LC-ωPBE-D3(BJ)/SMD//B3LYP-D4 run on aqueous cleavage of the Ge-Ge bond of Ge(OH)-Ge at a corner of a ten-atom cage cut from germanium and capped with H, as on a (111) face (a cluster model of germanium) by HF, 3 further explicit waters, etchant at 1 mol/L, associative path (remark: this method missed its lab check; the change with temperature is unreliable; rough, as its top isn't a saddle; ωB97M-V's barriers for Ge and SiGe are far above those from measured etch rates) finished: log10 of the Eyring rate per bond in s⁻¹ (80 °C, 1 mol/L of etchant) = -11.6
ωB97M-V//ωB97X-D3(BJ) run on the gas-phase ligand exchange Ir(CH2CHCH2)(CO)3 + SiH3N(CH3)2 → Ir(N(CH3)2)(CO)3 + SiH3CH2CHCH2 (remark: not checked against measurements; a far lower saddle may exist) finished: activation enthalpy at 298 K (from separated reactants, singlet path) = 119.2 kJ/mol
PBEsol run on an SnS-type monolayer of PbGeSSe (Ge and Se above, Pb and S below), in a form that is relaxed from a start with the two planes slid opposite ways, and the metals close together between the chalcogens, on the polar form's lattice (remark: not checked against measurements) finished: energy relative to the polar form = 396.47 meV per 4-atom cell
r2SCAN+rVV10 run on hydroxylated (001) face of monoclinic-phase HfO2 with bridge-bonded OH at an areal density of 7.6 nm⁻², band of the Hf-Cl stretch of Cl bonded to Hf (the higher in wavenumber of 2 such; one mode per cell) at the reacting site before the step O-H* + O-HfCl3* → (O)2HfCl2* + HCl (earlier: HfCl4 binds at O-H and loses Cl as HCl; one surface proton had also moved), 1.1 nm² cell (remark: not checked against measurements) finished: infrared intensity (per cell, field normal to the surface) = 31 km/mol
r2SCAN-D4//ωB97X-D3(BJ) run on product complex of the gas-phase protolysis W((CH3)3CN)2(N(CH3)2)2 + HCOOH → W((CH3)3CN)2(N(CH3)2)(HCOO) + HN(CH3)2, singlet (remark: not checked against measurements) finished: enthalpy at 298 K relative to the separated reactants = -111.0 kJ/mol
r²SCAN run on amorphous phase of In-Ga-Zn-O with 2:1:1 cation stoichiometry, H on metal at an O vacancy holding one H (charge +1) (remark: such values missed their lab check, which had only other elements; a learned potential made the glass; some sites include a lasting rearrangement of the glass) finished: size of the quadrupole coupling C_Q of ²H (mean over the 4 sites where it's bonded to 1 In and 1 Ga) = 0.065 MHz, size of the quadrupole coupling C_Q of ²H (mean over the 3 sites where it's bonded to 1 In and 1 Zn) = 0.062 MHz
HSE06 on r2SCAN geometries run on amorphous phase of In-Ga-Zn-O with 2:3:1 cation stoichiometry, In atom (bonded to 5 O at 2.07 to 2.33 Å), defect-free, quenched sample 4 (remark: such values missed their lab check, which had only other elements; a learned potential made the glass) finished: quadrupole coupling C_Q of ¹¹⁵In = 224 MHz
r2SCAN-D4/SMD//B3LYP-D4 run on the aqueous cleavage of the Si-O bond of SiF3-OAl(OH)3⁻ (a cluster model of a silicate of Al) by acid hydrolysis with H3O⁺, 3 further explicit waters, etchant at 1 mol/L, associative path (remark: this method missed its lab check; the metal has fewer neighbors than in many solids, so may react far more easily than its film; the metal may hold too few waters; forms with a further bridge, which can be much lower, were left out) finished: Gibbs energy barrier at 25 °C (largest rise from the reactants or any minimum reached first) = 42.6 kJ/mol, log10 of the Eyring rate per bond in s⁻¹ (25 °C, 1 mol/L of etchant) = 5.3
PBE0-D3(BJ)//ωB97X-D3(BJ) run on gas-phase dissociative ionization e⁻ + WCl5(thf) → WCl4(thf) + Cl⁺ + 2 e⁻, thf: tetrahydrofuran (remark: not checked against measurements) finished: thermochemical threshold energy at 0 K = 15.80 eV
RPBE run on Ti substituting for Al at the RuAl(110)/Si-terminated 3C-SiC(111) coincidence interface, one solute atom per 1.64 nm², matched at 13:20 surface cells, rotated by 16.1°, SiC strained by 0.8% and -1.3% (remark: not checked against measurements; an idealized interface, with no sites tried inside the SiC) finished: segregation energy from a substitutional site in bulk RuAl (negative if bound) (most stable site) = -0.06 eV
HSE06 run on (V_O + S) near the interface of amorphous SiO2 with overlying monoclinic HfO2(001), 0.2 Å into the monoclinic HfO2 from interface 1 (remark: one site in one model; the defect moves or rebonds away from this site; this method missed its lab check) finished: isotropic S-33 hyperfine coupling of the atom with the most spin (charge state +1) = 23.7 MHz
r²SCAN run on amorphous In-Zn oxide (In:Zn = 1:3), O atom (bonded to 1 In and 2 Zn; to 2 In and 1 Zn without the defect; 3.67 Å from the defect) at interstitial H (charge -1; as a hydroxyl; nearest metals In at 2.5 Å, Zn at 2.5 Å, Zn at 2.6 Å, Zn at 2.6 Å and Zn at 2.7 Å) (remark: such values missed their lab check; a learned potential made the glass; it may ionize in a larger cell; metals trap two of the electrons, and in HSE06 such forms are almost never as stable as charge +1; includes a lasting rearrangement of the glass) finished: quadrupole coupling C_Q of ¹⁷O = -4.94 MHz, field-gradient asymmetry η = 0.81
ωB97X-D3(BJ) run on product complex of the gas-phase protolysis RuCp2 + HBr → RuCpBr + CpH, singlet finished: Ru-C distance (bond that the reaction breaks) = 2.13 Å, Ru-C Mayer bond order (bond that the reaction breaks) = 2.38, H-Br distance (bond that the reaction breaks) = 2.56 Å, H-Br Mayer bond order (bond that the reaction breaks) = 0.00, Ru-Br distance (bond that the reaction forms) = 2.54 Å, Ru-Br Mayer bond order (bond that the reaction forms) = 0.75
HSE06 on r2SCAN+rVV10 geometries run on polar orthorhombic (Pca21) HfO2 with Al on 12.5% of the cation sites and compensating vacancies on 3.12% of the O sites, clamped to the polar phase's (001) plane at +2% biaxial strain, in its own lowest orientation, one quasi-random Hf28Al4O62 cell (remark: not checked against measurements; a more distorted form of the stress-free polar phase is lower; the best-oriented polar phase is strongly distorted) finished: highest filled level relative to the polar Pca21 film's (aligned at the anions) = 0.00 eV, lowest empty level relative to the polar Pca21 film's (aligned at the anions) = 0.02 eV
PBEsol run on Cu on 1L 1T-PtS2 (one adsorbed atom) (remark: the same calculation in r2SCAN+rVV10 missed its lab check on metal adatoms) finished: adsorption energy from the free atom (negative if bound) = -2.267 eV
harmonic transition-state theory on RPBE//rev-vdW-DF2 run on elementary step Si2H6* → SiH3SiH2* + H* on NiSi2(111) (Si termination) with CH2CHCH2 pre-adsorbed at 5.2 per nm², 1.15 nm² cell (remark: the surface itself rearranges; the layer rearranges into a higher form than its reference, and a lower one may exist; the layer has a lower arrangement that the search missed; counts from the reactant's rearranged layer; the search may have missed a lower arrangement of the layer) finished: log10 of the backward rate constant in s⁻¹ (300 °C, per site at unit coverages) = 1.1